Computed values

formula & symmetry & system & theory & remark & result \\
\hline
lithium magnesium bromide (Li$_{2}$MgBr$_{4}$) & Cmmm & V$_{\mathrm{Li}}$ & r2SCAN with HSE06 band edges & further charges may be stable & (0/-) charge transition level above the VBM 1.40 eV; (0/-) charge transition level below the CBM 4.41 eV \\
Ca$_{2}$Ge$_{7}$O$_{16}$ & P$\bar{4}$b2 & Sb$_{\mathrm{Ge}}$, 8i site at (0.07, 0.19, 0.49) & r2SCAN with HSE06 band edges & further charges may be stable & emission FWHM at 300 K for hole capture in charge state -1 0.77 eV \\
titanium silicide (Ti$_{5}$Si) & R32 & dilute-limit Sb incorporation & r²SCAN & it replaces Si & ΔH$_{soln}$ (at solute saturation) 0.11 eV; volume change 9.4 Å³ per solute atom \\
V$_{3}$SBr$_{4}$Cl$_{3}$ & Cm & - & HSE & - & computed band gap energy E$_{g}$ of the free-standing monolayer 2.50 eV \\
Li$_{2}$ZnSiO$_{4}$ (lithium zinc silicate) & Pmn2$_{1}$ & (110) slab, terminated by Zn over O, from the bulk band edges & HSE & - & CBM depth below vacuum 1.3 eV \\
thallium platinum selenide (TlPt$_{2}$Se$_{3}$) & P$\bar{3}$m1 & Cl$_{\mathrm{Se}}$ & r2SCAN with HSE06 band edges & - & zero-phonon line (ZPL) for hole capture at q = 0 0.52 eV; lattice relaxation energy for hole capture by the 0 charge state 0.23 eV; avg. phonon energy (h⁺ capture at q = 0) 14 meV; lower bound on the Huang–Rhys factor S for hole capture in charge state 0 15.9; classical barrier for nonradiative hole capture in charge state 0 0.09 eV; E$_{em}$ (radiative h⁺ capture, initial charge 0) 0.29 eV \\
LaZn$_{2}$Al intermetallic & Cmcm & (001) slab, terminated by a half-occupied layer of Zn over Zn and, on the other side, terminated by a half-occupied layer of Zn over LaAl & r²SCAN & - & mean specific surface energy 1.15 J/m2; mean tensile surface stress averaged over in-plane directions 0.7 N/m \\
Ag$_{2}$CdSiSe$_{3}$S & Cm & V$_{\mathrm{Si}}$ & r2SCAN+rVV10 with HSE06 band edges & - & (2+/+) charge transition level above the VBM 0.46 eV; (2+/+) charge transition level below the CBM 1.06 eV; (-/2-) charge transition level above the VBM 1.08 eV; (-/2-) charge transition level below the CBM 0.44 eV \\